Calculated properties

CoNiSi2Zr [I-4m2, No. 119] (+2% uniaxial strain along [001], other dimensions held) was studied in r²SCAN, where its D(E) averaged from about 0.2 eV below to about 0.2 eV above EF equals 0.404 states/eV per atom, its degree of spin polarisation around EF equals 6.92 %, its largest on-site spin moment equals 0.996 μB, its strain energy per atom equals 5.161 meV/atom and its uniaxial stress (tension positive) equals 5.900 GPa. Within LDA, Sr4ZnIn [P4/mmm] is found to have a D(E) averaged from about 0.2 eV below to about 0.2 eV above EF of 0.573 states/eV per atom. Cu7Si [Fm-3m, No. 225] (+1% uniaxial strain along [110]) was studied in r²SCAN+rVV10, where its D(E) averaged from about 0.2 eV below to about 0.2 eV above EF equals 0.257 states/eV per atom, its strain energy per atom equals 0.604 meV/atom and its uniaxial stress (tension positive) equals 1.679 GPa. Within LDA, Ag8Al [I4/mmm, No. 139] is found to have a D(E) averaged from about 0.2 eV below to about 0.2 eV above EF of 0.283 states/eV per atom.